Computed values

hybrid DFT (HSE06) run on Cu(O2)(SeO3) in P21/c, no. 14 finished: theoretical bandgap = 3.4 eV